Si(100)-(2×1) passivated with one H per dimer atom, in which 0.8 H/nm² have been swapped for F, removal of one surface atom as SiF(g), 1.18 nm² cell by r2SCAN+rVV10 (remark: not checked against measurements; an upper bound) -> removal energy at the easiest site found, with any ligands taken from the surface 6.26 eV
Si0.5Ge0.5(100)-(2×1), initially with one H on each dimer atom, in which 4.9 H per nm² have been swapped for Br, removal of one surface atom as GeBr4(g), 1.23 nm² cell by r2SCAN+rVV10 (remark: not checked against measurements; an upper bound; one random arrangement of the alloy) -> removal energy at the easiest site found, with any ligands taken from the surface 7.09 eV
Al(100) surface carrying 12.6 adsorbed fluorine atoms per nm², with no termination before adsorption, removal of one surface atom as Al(g), 1.27 nm² cell by r2SCAN+rVV10 (remark: not checked against measurements; a rebuilt layer, which a real surface needn't reach; an upper bound) -> removal energy at the easiest site found, with any ligands taken from the surface 4.29 eV
surface obtained by adsorbing 7.5 HBr per nm² on bare a-HfO2, removal of one surface atom as HfBr4(g), 1.20 nm² cell by RPBE//r2SCAN+rVV10 (remark: not checked against measurements; a rebuilt layer, which a real surface needn't reach; an upper bound; one patch of a glass that a learned potential made) -> removal energy at the easiest site found, with any ligands taken from the surface 0.33 eV
hydroxylated anatase TiO2(001) with 4.7 terminal OH/nm² after adsorption of 4.7 HCl/nm², removal of one surface atom as TiCl4(g), 1.28 nm² cell by HSE06//r2SCAN+rVV10 (remark: not checked against measurements; an upper bound) -> removal energy at the easiest site found, with any ligands taken from the surface 3.32 eV
initially bare Cu(110), after adsorbing 5.6 H per nm², removal of one surface atom as Cu(g), 0.72 nm² cell by rev-vdW-DF2//r2SCAN+rVV10 (remark: not checked against measurements; an upper bound) -> removal energy at the easiest site found, with any ligands taken from the surface 3.89 eV
initially unpassivated TiN(100) with fluorine adsorbed to an areal density of 8.4 atoms/nm², removal of one surface atom as NF3(g), 0.71 nm² cell by RPBE//r2SCAN+rVV10 (remark: not checked against measurements; an upper bound) -> removal energy at the easiest site found, with any ligands taken from the surface 11.48 eV
hydroxylated β-Ga2O3(010) surface (initially 5.8 terminal OH nm⁻² and 5.8 bridging OH nm⁻²) at an adsorbed HCl coverage of 4.4 nm⁻², removal of one surface atom as H2O(g), 1.37 nm² cell by RPBE//r2SCAN+rVV10 (remark: not checked against measurements; an upper bound) -> removal energy at the easiest site found, with any ligands taken from the surface 0.08 eV
Mo(100) surface carrying 7.6 adsorbed nitrogen atoms per nm², with no termination before adsorption, removal of one surface atom as Mo(g), 0.79 nm² cell by RPBE//r2SCAN+rVV10 (remark: not checked against measurements; an upper bound; r2SCAN+rVV10's magnetism here may be an artefact) -> removal energy at the easiest site found, with any ligands taken from the surface 5.70 eV
initially unpassivated InP(110) with chlorine adsorbed to an areal density of 8.2 atoms/nm², removal of one surface atom as PCl3(g), 1.47 nm² cell by RPBE//r2SCAN+rVV10 (remark: not checked against measurements; a rebuilt layer, which a real surface needn't reach; an upper bound) -> removal energy at the easiest site found, with any ligands taken from the surface 0.55 eV
InGaZnO4 (amorphous, initially clean) + 6.9 H(ads) per nm², removal of one surface atom as H2O(g), 1.16 nm² cell by HSE06//r2SCAN+rVV10 (remark: not checked against measurements; a rebuilt layer, which a real surface needn't reach; an upper bound; one patch of a glass that a learned potential made) -> removal energy at the easiest site found, with any ligands taken from the surface 0.77 eV
initially clean AlN(10-10) with 9.7 adsorbed HCl molecules per nm², removal of one surface atom as NH3(g), 0.93 nm² cell by HSE06//r2SCAN+rVV10 (remark: not checked against measurements; a rebuilt layer, which a real surface needn't reach; an upper bound) -> removal energy at the easiest site found, with any ligands taken from the surface 2.13 eV
initially bare monoclinic ZrO2(-111), after replacing 6.8 O per nm² by 2 Br each, removal of one surface atom as ZrBr4(g), 1.33 nm² cell by HSE06//r2SCAN+rVV10 (remark: not checked against measurements; a rebuilt layer, which a real surface needn't reach; an upper bound) -> removal energy at the easiest site found, with any ligands taken from the surface -0.29 eV
rearranged OH-terminated amorphous Al2O3 after adsorption of 0.9 HCl/nm², removal of one surface atom as H2O(g), 1.11 nm² cell by rev-vdW-DF2//r2SCAN+rVV10 (remark: not checked against measurements; a rebuilt layer, which a real surface needn't reach; an upper bound; one patch of a glass that a learned potential made) -> removal energy at the easiest site found, with any ligands taken from the surface 1.20 eV
initially bare Ru(10-10), after adsorbing 26.2 O per nm², removal of one surface atom as Ru(g), 0.92 nm² cell by rev-vdW-DF2//r2SCAN+rVV10 (remark: not checked against measurements; a rebuilt layer, which a real surface needn't reach; an upper bound; its electronic state is in doubt; r2SCAN+rVV10's magnetism here may be an artefact) -> removal energy at the easiest site found, with any ligands taken from the surface 7.55 eV
initially clean MgO(100) with 8.5 adsorbed HF molecules per nm², removal of one surface atom as MgF2(g), 1.41 nm² cell by HSE06//r2SCAN+rVV10 (remark: not checked against measurements; a rebuilt layer, which a real surface needn't reach; an upper bound) -> removal energy at the easiest site found, with any ligands taken from the surface 5.05 eV
initially bare Ge(100), with buckled dimers (p(2×2)), after adsorbing 3.1 O per nm², removal of one surface atom as Ge(g), 1.28 nm² cell by r2SCAN+rVV10 (remark: not checked against measurements; a rebuilt layer, which a real surface needn't reach; an upper bound) -> removal energy at the easiest site found, with any ligands taken from the surface 4.39 eV
(0001)-oriented GaN with OH (θ = 0.75) and H2O (θ = 0.25) preadsorbed on separate top Ga atoms, plus HF adsorbed at an areal density of 5.7 × 10¹⁴ cm⁻², removal of one surface atom as GaF3(g), 1.05 nm² cell by rev-vdW-DF2//r2SCAN+rVV10 (remark: not checked against measurements; a rebuilt layer, which a real surface needn't reach; an upper bound; the polar slab has an unscreened field; the starting surface has a lower form) -> removal energy at the easiest site found, with any ligands taken from the surface 3.33 eV
Pt(111) surface carrying 15.0 adsorbed oxygen atoms per nm², with no termination before adsorption, removal of one surface atom as PtO2(g), 0.80 nm² cell by r2SCAN+rVV10 (remark: not checked against measurements; a rebuilt layer, which a real surface needn't reach; an upper bound) -> removal energy at the easiest site found, with any ligands taken from the surface 4.69 eV
Ir(111) surface carrying 3.9 adsorbed bromine atoms per nm², with no termination before adsorption, removal of one surface atom as Ir(g), 0.76 nm² cell by rev-vdW-DF2//r2SCAN+rVV10 (remark: not checked against measurements; an upper bound) -> removal energy at the easiest site found, with any ligands taken from the surface 8.46 eV